Calculated properties

| Formula | Case | Theory | Remark | Result |
|---|---|---|---|---|
| OCFO* dissociation to CO2* + F* at the (111) surface of copper | - | harmonic transition-state theory on RPBE//rev-vdW-DF2 | - | decadic logarithm of the forward rate coefficient in s⁻¹ at 200 °C 8.4; decadic logarithm of the forward rate coefficient in s⁻¹ at 300 °C 9.4; decadic logarithm of the forward rate coefficient in s⁻¹ at 400 °C 10.0; log10 of the reverse rate coefficient in s⁻¹ per surface site at 300 °C, for unit coverages of the reacting species 3.2 |
| a free-standing (-111) film of 6 cation layers cut from monoclinic (P21/c) Hf0.5Zr0.5O2 | Hf and Zr in alternate planes, bare, doped with 1 Ba for Hf and 1 O vacancy per 44 Å² cell, dopants in the middle layers | one-shot HSE06 on r2SCAN+rVV10 orbitals and geometries | not checked against measurements | E_sol per Ba (rocksalt BaO → monoclinic HfO2) 1.979 eV per Ba |
| reaction Ru(C6H6)(tmm)* → Ru(CH2C(CH)CH2)(C6H6)* + H* on Ru(0001) precovered with 3.1 tmm per nm² | 1.59 nm² cell, tmm: trimethylenemethane | harmonic transition-state theory on RPBE//rev-vdW-DF2 | may be too fast, as any rise to the separated fragments isn't counted; the reactant is unbound in this method, so this means little | decadic logarithm of the forward rate coefficient in s⁻¹ at 200 °C -20.3; decadic logarithm of the forward rate coefficient in s⁻¹ at 300 °C -14.6; decadic logarithm of the forward rate coefficient in s⁻¹ at 400 °C -10.6 |
| amorphous gallium-zinc oxide (2:1 Ga:Zn) | O atom (bonded to 2 Ga and 1 Zn; 2.59 Å from the defect) at interstitial H (charge -1; as a hydroxyl; nearest metals Ga at 2.2 Å, Ga at 2.2 Å, Zn at 2.4 Å, Ga at 2.9 Å and Ga at 3.1 Å) | r2SCAN | such values missed their lab check; a learned potential made the glass; metals trap two of the electrons | electric quadrupole coupling constant C_Q of the O-17 nucleus 4.98 MHz; EFG tensor asymmetry 0.61 |